Y3AlO6 [Cm] | PBEsol | shortest distance from Y to its first shell of neighbours: 2.105 Å | longest distance from Y to its first shell of neighbours: 2.501 Å